Computed values

crystal  space group  case  functional  remark  result
rhombohedral Al5In2N2P5  R3m  -  MACE-MPA-0 (machine-learned potential)  -  lowest zone-centre optic mode frequency (negative when imaginary) 35.32 cm-1
hexagonal CrGe2  P6222  -  PET-OMat-S (machine-learned potential)  -  lowest zone-centre optic mode frequency (negative when imaginary) 102.1 cm-1
orthorhombic AuGaSc  Imm2  -  PET-OMAD-S (machine-learned potential)  -  lowest zone-centre optic mode frequency (negative when imaginary) 44.90 cm-1
tetragonal GaIn2PSb2  I-4m2  -  MACE-MPA-0 (machine-learned potential)  -  lowest zone-centre optic mode frequency (negative when imaginary) 51.31 cm-1
monoclinic C16H8Br2As2O2  P21/c  -  rVV10  doubtful: the cells may differ in a second way, such as a distortion that only some of them made, so their differences needn't come from the stated change  lowest zone-centre optic mode frequency (negative when imaginary) 13.47 cm-1
monoclinic Co6Ru  C2/m  -  MACE-MPA-0 (machine-learned potential)  -  lowest zone-centre optic mode frequency (negative when imaginary) 131.6 cm-1
tetragonal Cd2PbSb4Si  I-42m  -  PET-OMat-S (machine-learned potential)  -  lowest zone-centre optic mode frequency (negative when imaginary) 28.10 cm-1
rhombohedral HfLa2MgO6  R-3  -  DFT-PBEsol  -  lowest zone-centre optic mode frequency (negative when imaginary) -60.39 cm-1; orientationally averaged electronic relative permittivity εr,∞ 4.750; n∞ (orientational average) 2.179; ne − no -0.102
Ti4Ag3AuHg8  I4/mmm  -  MACE-MPA-0 (machine-learned potential)  -  lowest zone-centre optic mode frequency (negative when imaginary) 29.41 cm-1
monoclinic Cu2GeHgSe3Te  Cm  -  PET-MAD-S 1.6 (machine-learned potential)  -  lowest zone-centre optic mode frequency (negative when imaginary) 36.56 cm-1
Mg4HgS5  R-3m  -  MACE-MPA-0 (machine-learned potential)  -  lowest zone-centre optic mode frequency (negative when imaginary) -39.89 cm-1
Nb2CrB6  P6/mmm  -  MACE-MPA-0 (machine-learned potential)  -  lowest zone-centre optic mode frequency (negative when imaginary) 130.3 cm-1
tetragonal Fe3GaIn2  P4/mmm  -  DFT (LDA)  doubtful: it relaxed to a cell whose proportions differ from the given one's by over 8%  lowest zone-centre optic mode frequency (negative when imaginary) 101.0 cm-1
tetragonal Np  P4/nmm  biaxial ε∥ = +3.6%, (001) plane  DFT-r2SCAN  -  lowest zone-centre optic mode frequency (negative when imaginary) 50.67 cm-1
tetragonal Cd4MgS5  I-4m2  -  DFT-r2SCAN  -  lowest zone-centre optic mode frequency (negative when imaginary) 43.00 cm-1
monoclinic CuMo3PtTiW2  Pm  -  EAM (force field)  -  lowest zone-centre optic mode frequency (negative when imaginary) 101.7 cm-1
rhombohedral Al4IrNi2Rh  R-3m  -  PET-OMat-S (machine-learned potential)  -  lowest zone-centre optic mode frequency (negative when imaginary) 91.36 cm-1
orthorhombic B4MgMn2W  Pmmm  -  SevenNet-l3i5 (machine-learned potential)  -  lowest zone-centre optic mode frequency (negative when imaginary) 97.71 cm-1
trigonal Br6CrNa3  P-31c  with the lattice vectors of Na3CrCl6  DFT-r2SCAN  -  lowest zone-centre optic mode frequency (negative when imaginary) 10.38 cm-1
monoclinic NaO6Rb  C2/m  -  MACE-MPA-0 (machine-learned potential)  doubtful: it relaxed to a cell whose proportions differ from the given one's by over 8%  lowest zone-centre optic mode frequency (negative when imaginary) -126.5 cm-1
tetragonal Al9NiRu2Ta4  P4mm  -  PET-OMat-S (machine-learned potential)  -  lowest zone-centre optic mode frequency (negative when imaginary) 39.81 cm-1
monoclinic N6Ta5V3  C2/m  -  DFT-PBEsol  -  lowest zone-centre optic mode frequency (negative when imaginary) 79.81 cm-1
monoclinic AgCd2Cu3Se4Si2Te4  C2  -  MACE-MPA-0 (machine-learned potential)  -  lowest zone-centre optic mode frequency (negative when imaginary) 29.32 cm-1
monoclinic Bi2O8PdPt  P2/m  -  PET-OMat-S (machine-learned potential)  -  lowest zone-centre optic mode frequency (negative when imaginary) 31.63 cm-1
tetragonal NiPt2Sn  P4/mmm  -  DFT (LDA)  -  lowest zone-centre optic mode frequency (negative when imaginary) 80.54 cm-1
Zn2Hg3SSe4  R3m  -  MACE-MPA-0 (machine-learned potential)  -  lowest zone-centre optic mode frequency (negative when imaginary) 16.83 cm-1
AgSbO  Pnma  -  DFT-PBEsol  -  lowest zone-centre optic mode frequency (negative when imaginary) -33.66 cm-1
cubic O6PbSnTi2  Fm-3m  -  DFT-PBEsol  -  lowest zone-centre optic mode frequency (negative when imaginary) -169.8 cm-1
TiAu4  Pnma  -  DFT-PBEsol  -  lowest zone-centre optic mode frequency (negative when imaginary) 35.22 cm-1
hexagonal NaNbTe2  P-6m2  -  DFT-PBEsol  -  lowest zone-centre optic mode frequency (negative when imaginary) 107.5 cm-1
SrCd2N2  P-3m1  -  PET-MAD-S 1.6 (machine-learned potential)  -  lowest zone-centre optic mode frequency (negative when imaginary) 98.29 cm-1
orthorhombic CGe3Nb2Si2  Cmm2  -  PET-MAD-S 1.6 (machine-learned potential)  -  lowest zone-centre optic mode frequency (negative when imaginary) 36.97 cm-1